Calculated properties

BLYP predicts that a cadmium dopant on a zinc site (10-fold site) in rhombohedral Lu2Zn17 (space group R-3m) (1-in-34 replacement) (remark: doubtful: it includes the strain energy of another functional's geometry) has an energy of substitution of 1.07 eV.
DFT (PBEsol) predicts that Ca substituting for Y in Y2ScGaN4 (space group R-3m) (1 in 8) has an energy of substitution of 2.38 eV.
r²SCAN+rVV10 gives Pb substituting for In in CuInSe2 (space group P-4m2) (1 in 8) (remark: doubtful: it includes the strain energy of another functional's geometry) an energy of substitution of 1.25 eV.
PET-OMat-S+D3(BJ) (machine-learned potential) predicts that a silver dopant on a mercury site (site 1 of 2) in orthorhombic ordered Cd0.2Hg0.8Te (space group F222) (1-in-12 replacement) has an energy of substitution of 0.41 eV.
r²SCAN+D3(BJ)-ATM predicts that a cadmium dopant on an aluminum site (next to 9 Al and 3 Mo) in triclinic Al5Mo (space group P-1) (1-in-30 replacement) (remark: doubtful: it includes the strain energy of another functional's geometry) has an energy of substitution of 1.06 eV.
DFT (PBE) gives a strontium dopant on a barium site in hexagonal Ba3N (space group P63/mcm) (1-in-18 replacement) an energy of substitution of 0.00 eV.
PET-MAD-S 1.6 (machine-learned potential) predicts that In substituting for Al (site 1 of 2) in D022 VAl3 (space group I4/mmm) (1 in 27) has an energy of substitution of 1.36 eV.
RPBE gives P substituting for Ge in GeSi5 (space group P-1) (1 in 4) (remark: doubtful: it includes the strain energy of another functional's geometry) an energy of substitution of 0.26 eV.
rVV10 predicts that a boron dopant on a silicon site (site 4 of 4) in triclinic ordered Si0.5Sn0.5 (space group P1) (1-in-16 replacement) (remark: doubtful: it includes the strain energy of another functional's geometry) has an energy of substitution of 0.91 eV.
DFT-LDA gives Sn substituting for Ga (site 2 of 4) in Ga6P5N (space group Cm) (1 in 18) (remark: doubtful: it includes the strain energy of another functional's geometry) an energy of substitution of 0.93 eV.
WC predicts that a bismuth dopant on a titanium site (site 2 of 2) in tetragonal HfN4Ti2Zr (space group I-4m2) (1-in-8 replacement) (remark: doubtful: it includes the strain energy of another functional's geometry) has an energy of substitution of 8.12 eV.
DFT (PBE) predicts that a chlorine dopant on a nitrogen site (site 2 of 2) in δ-MoN (space group P63mc) (1-in-16 replacement) has an energy of substitution of 3.59 eV.
PBE+D3(BJ) gives an indium dopant on a molybdenum site (site 1 of 2) in triclinic MoSSe (space group P-1) (1-in-8 replacement) an energy of substitution of 5.01 eV.
DFT-LDA predicts that N substituting for O in a sheet of CdH2O2 (1 in 14) (remark: doubtful: it includes the strain energy of another functional's geometry) has an energy of substitution of 4.41 eV.
DFT (PBE) predicts that a vanadium dopant on a titanium site (site 1 of 2) in orthorhombic ordered Hf0.25Ti0.75O2 (space group Cmmm) (1-in-6 replacement) has an energy of substitution of 2.45 eV.
DFT-LDA gives N substituting for C in ZrC (space group P63/mmc) (1 in 16) (remark: doubtful: it includes the strain energy of another functional's geometry) an energy of substitution of -3.47 eV.
DFT (PBEsol) predicts that Al substituting for Si in zinc-blende SiGe (space group F-43m) (1 in 16) has an energy of substitution of 0.34 eV.
PET-OMAD-S (machine-learned potential) predicts that Se substituting for P in BaAl2P2 (space group P63/mmc) (1 in 12) has an energy of substitution of -0.56 eV.
MACE-MPA-0+D3(BJ) (machine-learned potential) predicts that a chlorine dopant on a tellurium site in rhombohedral Sb2Se2Te (space group R3m) ((0001)-oriented, in-plane biaxial strain of +2%, 1 of 7 sites doped) has an energy of substitution of -0.79 eV.
r2SCAN meta-GGA predicts that a selenium dopant on a sulfur site (5-fold site) in tetragonal Ba2CuHgS4 (space group P4/mmm) (1-in-16 replacement) has an energy of substitution of 0.05 eV.
AM05 predicts that Sb substituting for Sn in L12 LaSn3 (space group Pm-3m) (1 in 24) has an energy of substitution of -0.06 eV.
r²SCAN+D3(BJ) predicts that Bi substituting for Ti in 1T-TiS2 (space group P-3m1) (1 in 9) has an energy of substitution of 5.02 eV.
DFT (PBE) predicts that a silicon dopant on an antimony site in cubic Li2PtSb (space group F-43m) (1-in-8 replacement) has an energy of substitution of 0.03 eV.
DFT (PBEsol) predicts that a germanium dopant on a silicon site in willemite-II N4Si3 (1-in-12 replacement) has an energy of substitution of 2.38 eV.
PBE+D3(BJ) gives an iodine dopant on a tellurium site (site 2 of 3) in trigonal ordered WSe1.25Te0.75 (space group P3m1) (1-in-9 replacement) an energy of substitution of 0.96 eV.
DFT (PBE) predicts that a phosphorus dopant on a carbon site in trigonal C2HfNb (space group P3m1) (1-in-18 replacement) has an energy of substitution of 0.51 eV.
PET-OMat-S (machine-learned potential) predicts that a gallium dopant on a tin site in tetragonal ordered Sn0.5Ge0.5Se2 (space group I-4) (1-in-5 replacement) has an energy of substitution of -0.11 eV.
SevenNet-l3i5 (machine-learned potential) gives a copper dopant on a nickel site in monoclinic CoNiSi6Ti (space group Cm) (1-in-4 replacement) an energy of substitution of 1.83 eV.
DFT-LDA predicts that an iodine dopant on a tellurium site in monoclinic Cd3S2Te (space group Cm) (1-in-6 replacement) has an energy of substitution of 0.28 eV.
DFT (PBEsol) predicts that an antimony dopant on a tin site in trigonal CGeSiSn (space group P3m1) (1-in-9 replacement) has an energy of substitution of 1.21 eV.
DFT (PBEsol) gives an indium dopant on a silicon site (next to 1 Mo, 3 Nb, 9 Si and 1 Ti) in orthorhombic MoNb2Si8Ti (space group C222) (1-in-16 replacement) an energy of substitution of 1.71 eV.
r2SCAN meta-GGA predicts that a cobalt dopant on a copper site in trigonal Al3CuPt (space group P3m1) (1-in-6 replacement) (remark: doubtful: it includes the strain energy of another functional's geometry) has an energy of substitution of -0.85 eV.